Calculated properties

We ran PBEsol0 on HfTi2Ru3Al6 [Imm2] and found that its computed direct band gap is 1.371 eV.
We ran HISS on KCu2SbSe4 [I-42m] (remark: doubtful: it relaxed to a cell whose proportions differ from the given one's by over 8%; without LO-TO splitting) and found that its highest optical phonon frequency at Γ is 269 cm⁻¹.
When W3Mo [P4/mmm] is calculated with PET-OMAD-S (machine-learned potential), the modulus of rigidity (Hill average) is 113.0 GPa, the Young's modulus E in the Hill approximation is 299.6 GPa, the elastic stiffness constant C11 is 436.9 GPa, the elastic stiffness constant C12 is 210.8 GPa, the elastic stiffness constant C13 is 211.3 GPa and the elastic stiffness constant C33 is 439.8 GPa.
We ran LDA on Y3Ag3ZrTe8 [R-3m] and found that its computed E_g is 0.27 eV.